Simulation summary

Cd2 Mg1 O5 Zn2 [No. 119], (001) in-plane biaxial strain of +1.6%, no out-of-plane cell relaxation / SCAN+rVV10 / strain energy: 5.243 meV per atom / direction-averaged in-plane stress σip (positive for tension): 4.116 GPa
Al6C3N2 [R-3m], +1% uniaxial strain along [1-100] / DFT (r2SCAN) / strain energy: 0.858 meV per atom / axial stress under uniaxial loading (tensile positive): 2.748 GPa
Ca1 O12 Zn7 [No. 204], +3% isotropic strain within the (001) plane / DFT (r2SCAN) (remark: doubtful) / strain energy: 10.60 meV per atom
Ni1 S4 Zr2 [No. 8], ε = -4.5% along [010], all other strain components zero / SevenNet-0 (machine-learned potential) / strain energy: 15.38 meV per atom / axial stress under uniaxial loading (tensile positive): -5.723 GPa
Se10 Sn2 Ti1 Zr2 [No. 156], [1-100] axis strained uniaxially by -0.8% / r2SCAN+D3(BJ) / strain energy: 0.597 meV per atom / axial stress under uniaxial loading (tensile positive): -0.887 GPa
Sr2AlNbO6 [Fm-3m], +3.6% uniaxial strain along [111], other dimensions held / PET-OMAD-S (machine-learned potential) / strain energy: 14.33 meV per atom / axial stress under uniaxial loading (tensile positive): 10.55 GPa
Al5 In1 Sb6 [No. 6], -1% isotropic strain within the (001) plane / PET-OMAD-S (machine-learned potential) / strain energy: 2.004 meV per atom / direction-averaged in-plane stress σip (positive for tension): -1.094 GPa
O8 Pd4 Sr1 [No. 166], +3% isotropic strain within the (0001) plane / PET-MAD-S 1.6 (machine-learned potential) / strain energy: 20.13 meV per atom / direction-averaged in-plane stress σip (positive for tension): 6.965 GPa
Co1 Mn2 Si3 [No. 65], [100] axis strained uniaxially by +4.5% / DFT (r2SCAN) (remark: doubtful) / strain energy: 20.23 meV per atom
Bi2 Cl1 Gd1 O4 [No. 123], -2% isotropic strain within the (001) plane / MACE-MPA-0 (machine-learned potential) / strain energy: 9.562 meV per atom / direction-averaged in-plane stress σip (positive for tension): -4.440 GPa
rock-salt scandium mononitride, -0.5% isotropic strain within the (001) plane / MACE-MPA-0 (machine-learned potential) / strain energy: 0.793 meV per atom / direction-averaged in-plane stress σip (positive for tension): -2.237 GPa
Ta2Co [I4/mcm], +0.8% uniaxial strain along [001] / DFT (r2SCAN) / strain energy: 1.083 meV per atom / axial stress under uniaxial loading (tensile positive): 2.608 GPa
Co2 Fe2 Pd3 [No. 160], (0001) in-plane biaxial strain of +2.4%, no out-of-plane cell relaxation / MACE-MPA-0 (machine-learned potential) / strain energy: 15.20 meV per atom / direction-averaged in-plane stress σip (positive for tension): 7.027 GPa
O4 Ti1 V1 [No. 109], [100] axis strained uniaxially by -1% / DFT (r2SCAN) (remark: doubtful: the reference from which the result counts may be unsound) / strain energy: -0.991 meV per atom
Na4 O5 Te1 [No. 79], (110) in-plane biaxial strain of +1%, no out-of-plane cell relaxation / DFT (r2SCAN) / strain energy: 0.939 meV per atom / direction-averaged in-plane stress σip (positive for tension): 1.154 GPa
Co (cobalt metal) [No. 213], -2.4% isotropic strain within the (001) plane / MACE-MPA-0 (machine-learned potential) / strain energy: 13.42 meV per atom / direction-averaged in-plane stress σip (positive for tension): -8.330 GPa
spinel CuCr2Se4, [111] axis strained uniaxially by -0.75% / PET-OMat-S (machine-learned potential) / strain energy: 0.187 meV per atom / axial stress under uniaxial loading (tensile positive): -0.458 GPa
Sb4 Se3 [No. 166], (0001) in-plane biaxial strain of +3%, no out-of-plane cell relaxation / rev-vdW-DF2 / strain energy: 16.36 meV per atom / direction-averaged in-plane stress σip (positive for tension): 2.986 GPa
Ga2 Ir3 Sr1 [No. 191], under +3.38% shear between [1-100] and [11-20] / DFT (r2SCAN) / strain energy: 5.348 meV per atom / shear stress τ: 2.816 GPa
Cd3Zn3Se5Te [P3m1], +1.6% biaxial strain in the (0001) plane, other dimensions held / DFT (r2SCAN) / strain energy: 4.523 meV per atom / direction-averaged in-plane stress σip (positive for tension): 1.806 GPa
As3 Cd2 P1 Pb1 Sn1 [No. 1], +2% isotropic strain within the (001) plane / PET-OMat-S (machine-learned potential) / strain energy: 4.142 meV per atom / direction-averaged in-plane stress σip (positive for tension): 1.101 GPa
PdPbI6 [R-3m], +1.5% biaxial strain in the (0001) plane, other dimensions held / r2SCAN-L / strain energy: 0.927 meV per atom / direction-averaged in-plane stress σip (positive for tension): 0.263 GPa
PdNi2 [P-3m1], +1.5% biaxial strain in the (0001) plane / MEAM (force field) / strain energy: 5.789 meV per atom / direction-averaged in-plane stress σip (positive for tension): 4.737 GPa
Al1 As4 Ga1 In3 P1 [No. 5], -4.5% isotropic strain within the (100) plane / DFT (r2SCAN) / strain energy: 34.99 meV per atom / direction-averaged in-plane stress σip (positive for tension): -5.101 GPa